According to RPBE on rescaled r2SCAN geometries, cleavage through a sheet of Ir on Co sites in the (111) plane of CoSi2 (Fm-3m) (fluorite-type structure, 2.05 Ir per nm² or 1 per 4 primitive cells of the plane, neutral cell, cut between atomic planes 1.53 Å apart, with Si outermost on both sides) (remark: not checked against measurements) has a segregation energy per Ir atom from the bulk to the relaxed fracture surface (negative for an embrittler) of -0.38 eV, a relative change in relaxed W$_{sep}$ vs. the pure crystal of -4.6 % and a relaxed cleavage energy (sum over both faces) of 2.51 J/m².